r2SCAN meta-GGA predicts that W2MgRb4O6F6 (R-3m) has a shear modulus of 28 GPa and a Young's modulus of 70 GPa. r2SCAN+rVV10 predicts that Nb3W2Si3C (C2/m) has a density of 9.78 g/cm³, an energy above competing phases of 55 meV/atom, a cohesive energy of 7.08 eV/atom and a states at Fermi level of 0.45 per eV per atom. r2SCAN+rVV10 gives InCuTeS (Cc) a density of 5.60 g/cm³, an energy above competing phases of 24 meV/atom and a cohesive energy of 3.53 eV/atom. r2SCAN meta-GGA gives perovskite barium zirconium trisulfide (Pnma) a formation energy of -2.14 eV/atom. the study of adsorption in BEEF-vdW (on RPBE's structures) gives Ti4PdTe8 (0001) (P-3m1) (slab: large) a spread of the adsorption energy of Cl over BEEF-vdW's ensemble of 0.18 eV. r2SCAN meta-GGA gives InV4B4 (Immm) a volume of 10.6 Å³/atom. the study of adsorption in HSE06 (starting from r2SCAN's structures) gives the (001) surface of HfTiO4 (C2/m) an adsorption energy of H2O by HSE06 of -0.64 eV, an adsorption energy of NH3 by HSE06 of -0.91 eV and an adsorption energy of H2O less that of NH3 by HSE06 of 0.26 eV. r2SCAN meta-GGA predicts that Sn2Ti6H (I4/mmm) has a shear modulus of 52 GPa and a Young's modulus of 136 GPa. r2SCAN meta-GGA predicts that AlPdLi2 (201) (P42/mmc) has a surface energy of 1.11 J/m2. r2SCAN meta-GGA gives Fe2ReIn (Cmcm) (remark: the magnetic order is undecided) a net magnetic moment of 1.37 μB/atom. r2SCAN meta-GGA gives In6Rh3Te (101) (Fmm2) a surface energy of 0.94 J/m2. r2SCAN+rVV10 gives monoclinic Cu2SiS3 a bulk modulus of 93 GPa. DFT (PBEsol) predicts that YCeN2 (R-3m) has a volume of 14.9 Å³/atom. r2SCAN meta-GGA gives LaScPd (Amm2) a formation energy of -0.53 eV/atom. r2SCAN, from the Fermi surface predicts that Mn5Ge3 (P63/mcm) has a mean plasma frequency of 2.97 eV. r2SCAN meta-GGA gives Ti2ZrN3 (P3112) a density of 6.08 g/cm³, an energy above competing phases of 62 meV/atom, a cohesive energy of 6.79 eV/atom and a states at Fermi level of 0.41 per eV per atom. r2SCAN meta-GGA predicts that Ta5Au4C3 (P-3m1) has a volume of 14.8 Å³/atom. HSE06 hybrid DFT gives Ba4Eu4Zn3PtO15 (P63mc) a computed least direct gap of 2.00 eV. DFT-LDA predicts that the (210) surface of ScTiPd2Sn2 (P-4m2) has a work function of 4.44 eV. r2SCAN meta-GGA gives In2Mo2ScC2 (P63/mmc) a volume of 15.3 Å³/atom. r2SCAN+U gives AlCuBO4 (Pnma) a largest atomic moment of 0.73 μB, a magnetisation of 0.00 T and a lead of parallel spins over the best other order of -9 meV per magnetic atom. r2SCAN meta-GGA gives Ca2GaSb(BO3)4 (P-1) a volume of 10.6 Å³/atom. r2SCAN, against HSE06's band edges predicts that Li_{Mg} in ZnMg3O4 (Cm) has a dopant acceptor level above the valence-band top of 0.39 eV and a defect's deepest level, from the nearer band edge of 0.39 eV. r2SCAN meta-GGA predicts that Ru7W (P-6m2) has a net magnetic moment of 0.00 μB/atom. r2SCAN meta-GGA predicts that ZnCd2MgLi4Te4Br4 (Pmc21) has a density of 4.09 g/cm³, an energy above competing phases of 34 meV/atom and a cohesive energy of 2.81 eV/atom. r2SCAN+rVV10 predicts that Y3O4 (R-3m) (without spin polarization) has a formation energy of -3.57 eV/atom. r2SCAN+rVV10 predicts that Ag2RbI3 (Pnma) has a net magnetic moment of 0.00 μB/atom. r2SCAN+rVV10 gives c-boron monoarsenide (face: (0 0 1)) a surface energy of the lowest termination of (001) of 1.12 J/m² and a work function of the lowest termination of (001) of 3.74 eV. HSE06 hybrid DFT predicts that Ga2BiLaO6 (Cmc21) has a computed least direct gap of 4.76 eV. r2SCAN+rVV10 predicts that AlMg3LiTeSe4 (R-3m) has a formation energy of -1.23 eV/atom. r2SCAN+U predicts that CuMn2O4 (Imma) has a largest atomic moment of 3.49 μB, a size of the spin polarisation at Fermi level of 100 % and a lead of parallel spins over the best other order of 10 meV per magnetic atom. r2SCAN+rVV10 predicts that Ru4TiBa6CsO18 (P-3m1) (face: (0 0 1)) has a share of the equilibrium shape on {0001} of 55 %.